Calculated properties

optB88-vdW gives substitutional In on the Zn site (6-fold site) in hexagonal ScZn₂ in P6₃/mmc (1 out of 24) (remark: doubtful: it includes the strain energy of another functional's geometry) a ΔE_sub of 0.2 eV.

r²SCAN gives Hf substituting for Cr in Ta2CrC3 in P-3m1 (1 in 8) (remark: doubtful: two programs disagree under PBEsol) a ΔE_sub of -2.1 eV.

SCAN+rVV10 gives Zn substituting for In (site 1 of 3) in In3Ga3B2As8 in Pm (1 in 6) (remark: doubtful: it includes the strain energy of another functional's geometry) a ΔE_sub of 0.1 eV.

vdW-DF-cx gives Zn substituting for Pd in YPt5Pd2 in Pbam (1 in 8) (remark: doubtful: it includes the strain energy of another functional's geometry) a ΔE_sub of -0.8 eV.

HSE gives W substituting for Zr in ZrTa2Si2 in P4/mbm (1 in 6) (remark: doubtful: it includes the strain energy of another functional's geometry) a ΔE_sub of 1.9 eV.

HSE predicts that substitutional Mo on the W site in monoclinic CaWO₄ in C2/c (1 out of 4) (remark: doubtful: it includes the strain energy of another functional's geometry) has a ΔE_sub of 0.5 eV.

TM predicts that substitutional Pb on the Si site in orthorhombic MgCu₂SiS₄ in Pmn2₁ (1 out of 4) (remark: doubtful: it includes the strain energy of another functional's geometry) has a ΔE_sub of 2.3 eV.

PET-OMat-S+D3(BJ) (machine-learned potential) gives substitutional Li on the Zn site (next to 1 S and 3 Se) in monoclinic MgZnSSe in Cm (1 out of 8) a ΔE_sub of -0.3 eV.

GGA-PBEsol gives substitutional Zn on the Si site (6-fold site) in hexagonal BaSi₄O₉ in P6̄c2 (1 out of 8) a ΔE_sub of 8.4 eV.

r2SCAN+D3(BJ)-ATM gives substitutional P on the N site in rhombohedral Ag₃NO₃Se in R3c (1 out of 4) a ΔE_sub of -1.1 eV.

LDA gives substitutional Ge on the As site (site 2 of 5) in monoclinic Ga₂Al₄As₅Sb in Cm (1 out of 15) (remark: doubtful: it includes the strain energy of another functional's geometry) a ΔE_sub of 1.4 eV.

r2SCAN+rVV10 gives substitutional Pb on the Fe site in tetragonal KFeO₂ in I4̄2d (1 out of 8) a ΔE_sub of 2.8 eV.

r2SCAN+rVV10+SOC predicts that substitutional Sb on the Te site in trigonal HfTaSe₃Te in P3m1 (1 out of 4) (remark: doubtful) has a ΔE_sub of 0.9 eV.

GGA-PBEsol gives substitutional Hf on the Ti site (next to 12 Co, 2 Ta and 2 Ti) in orthorhombic Ti₂TaMoCo₈ in Pmm2 (1 out of 4) a ΔE_sub of -0.2 eV.

N12 predicts that substitutional S on the P site in chalcopyrite-type ZnSnP₂ (1 out of 16) (remark: doubtful: it includes the strain energy of another functional's geometry) has a ΔE_sub of 0.4 eV.

rVV10 gives substitutional Zn on the In site in trigonal InGa₅S₆ in P3m1 (1 out of 4) (remark: doubtful) a ΔE_sub of 0.5 eV.